Calculations on indium on the gallium sublattice at the P-core 90° Shockley partial dislocation in Ga1 P1 (#216) (Burgers vector 1/6⟨112⟩, line along ⟨110⟩, glide plane (111), core structure: glide set, with the double-period reconstruction, one defect per 15.4 Å of line) with HSE06 on r2SCAN geometries (remark: not checked against measurements; includes the potential of a charged line, which depends on the cell) yield an ε(0/-2) − E_VBM,bulk at the core of 1.06 eV.